At the ωB97X-D3(BJ) level, the gas-phase reaction MoH2Cp2 + Si(NH2)4 → MoH(NHSi(NH2)3)Cp2 + H2 (second reactant: a molecular model of an amino group; surface modeled: silicon nitride) shows a ΔS of reaction at 1 bar and 298 K of -44.1 J/(mol K) and a zero-point vibrational energy contribution to the heat of reaction of -18.4 kJ mol⁻¹.

At the ωB97X-D3(BJ) level, the gas-phase abstraction Ru(dmbd)(CO)3 + O → Ru(CH3C(CH2)C(CH2)CH2)(CO)3 + OH (dmbd: 2,3-dimethylbutadiene) shows a ΔS of reaction at 1 bar and 298 K of 29.5 J/(mol K) and a zero-point vibrational energy contribution to the heat of reaction of -14.2 kJ mol⁻¹.

According to ωB97X-D3(BJ), the protonolysis reaction Ga(CH3)3 + (CH3)2NNH2 → Ga(CH3N(CH3)NH)(CH3)2 + CH4 in the gas phase has a ΔS of reaction at 1 bar and 298 K of -36.7 J/(mol K) and a zero-point vibrational energy contribution to the heat of reaction of -2.4 kJ mol⁻¹.

According to ωB97X-D3(BJ), the gas-phase protolysis Ru(CH3)Cp(CO)2 + HCOOH → Ru(HCOO)(CH3)(CO)2 + CpH has a ΔS of reaction at 1 bar and 298 K of 11.1 J/(mol K) and a zero-point vibrational energy contribution to the heat of reaction of -3.4 kJ mol⁻¹.